Computed values

rhombohedral YOF (R-3m), Au on Y's site
functional: DD-RSH-CAM
spectral width of the emission at T = 300 K (h⁺ capture, initial q = -2): 0.75 eV

zincblende GaAs (No. 216), Mg-B pair (Mg_Ga–B_Ga), charge -1, atom: Mg with 4 As at 2.54 to 2.56 Å, part of the defect
functional: r2SCAN
net Bader charge on Mg in the ground state: 1.53 e

diamond cubic Si (No. 227), Mn-Ga pair (Mn_i–Ga_Si), charge 0, spin 2, about Cs symmetry, nucleus: Si with 4 Si at 2.34 to 2.43 Å and 1 Mn at 2.45 Å, 2.45 Å from the atom with the most spin
functional: HSE06
remark: the isotropic part lacks core polarization
A_iso(²⁹Si): 17.0 MHz
axial component b of the ²⁹Si hyperfine tensor (A∥ = a + 2b): 1.35 MHz

gaseous TiCl3(NMe2), name: trichloro(dimethylamido)titanium
functional: G0W0@ωB97X-D3(BJ)//ωB97X-D3(BJ)
remark: not checked against measurements
E_B of occupied level 13 (numbered from the HOMO, degenerate levels grouped): 16.8 eV
E_B of occupied level 14 (numbered from the HOMO, degenerate levels grouped): 20.9 eV
E_B of occupied level 15 (numbered from the HOMO, degenerate levels grouped): 23.9 eV
E_B of occupied level 16 (numbered from the HOMO, degenerate levels grouped): 24.3 eV
E_B of occupied level 17 (numbered from the HOMO, degenerate levels grouped): 28.3 eV

gaseous ZrCl4(NCMe), name: (acetonitrile)tetrachlorozirconium
functional: ωB97M-V//ωB97X-D3(BJ)
Zr-centred 4d character of the orbital holding the additional electron in the structurally rearranged anion: 29 %
N-centred 2p character of the orbital holding the additional electron in the structurally rearranged anion: 28 %
C-centred 2p character of the orbital holding the additional electron in the structurally rearranged anion: 17 %
Cl-centred 3p character of the orbital holding the additional electron in the structurally rearranged anion: 13 %
share of the molecular orbital holding the rearranged anion's excess electron that falls outside the free atoms' occupied shells: 7 %
RMS orbital radius r_rms of the additional electron in the rearranged negative ion: 2.0 Å

In-Zn-O in the amorphous phase (In:Zn at. ratio 1:2), Zn atom (neighbours O at 1.94, 1.99 and 2.01 Å; H at 1.68 Å; nearest metal Zn at 2.94 Å; 1.68 Å from the defect) at an O vacancy holding two H (charge +2; as one H on metal and a hydroxyl; the missing O was bonded to 2 In and 2 Zn; nearest metals Zn at 1.9 Å, In at 2.4 Å, Zn at 2.7 Å, In at 2.7 Å and Zn at 3.1 Å)
functional: LAK on r²SCAN geometries
remark: such values missed their lab check; a learned potential made the glass
C_Q(⁶⁷Zn): -15.7 MHz
electric-field-gradient (EFG) asymmetry η: 0.69

low-density non-crystalline InGaZnO4 (mass density 5.53 g/cm³), Ga atom (with a share of the trapped electrons; neighbours O at 1.87, 1.91 and 1.92 Å; nearest metal Zn at 2.49 Å; 1.89 Å from the defect) at an O vacancy holding one H (charge -1; as H on metal; the missing O was bonded to 1 Ga and 2 Zn; nearest metals Zn at 1.2 Å, Zn at 1.8 Å, Ga at 1.9 Å, Zn at 3.3 Å and Ga at 3.8 Å)
functional: LAK on r²SCAN geometries
remark: such values missed their lab check; a learned potential made the glass; it may ionize in a larger cell; metals trap two of the electrons, and in HSE06 such forms are almost never as stable as charge +1
⁷¹Ga C_Q: -20.7 MHz
electric-field-gradient (EFG) asymmetry η: 0.21

gaseous SiEtCl, name: chloro(ethyl)silicon
functional: binary-encounter-Bethe (BEB) theory on Hartree-Fock orbitals with an ωB97M-V threshold
remark: this method missed its lab check
total electron ionization (EI) cross-section maximum: 12.1 Å²